According to r²SCAN with HSE06 band edges, the point defect Mg_Cu in HfCu₂Te₃ (C2/m, monoclinic) (4i site at (0.05, 0, 0.15)) has a charge-state transition level (+1/0) referenced to the VBM of 0.49 eV and a charge-state transition level (+1/0) under the CBM of 0.06 eV.
According to DD-RSH-CAM, the point defect V_S in Cd₃SeS₂ (Fdd2, orthorhombic) (on the 8a site, fractional coordinates 0, 0, 0.13) (remark: further charges may be stable) has a charge-state transition level (+2/0) referenced to the VBM of 1.59 eV and a charge-state transition level (+2/0) under the CBM of 0.84 eV.
According to HSE, the point defect C_N in Al₃GaN₄ (Cm, monoclinic) (on the 2a site, fractional coordinates 0.44, 0, 0.76) has a charge-state transition level (+3/+1) referenced to the VBM of 0.18 eV, a charge-state transition level (+3/+1) under the CBM of 4.71 eV, a charge-state transition level (+1/0) referenced to the VBM of 0.69 eV, a charge-state transition level (+1/0) under the CBM of 4.20 eV and a charge-state transition level (0/−1) under the CBM of 3.41 eV.
According to HSE, Co on Ga's site in BaGa2Ge2O8 (P21/c) (site 4e at 0.43 0.08 0.73) has a charge-state transition level (+1/0) referenced to the VBM of 1.09 eV, a charge-state transition level (+1/0) under the CBM of 4.23 eV, a charge-state transition level (0/−1) referenced to the VBM of 3.22 eV and a charge-state transition level (0/−1) under the CBM of 2.10 eV.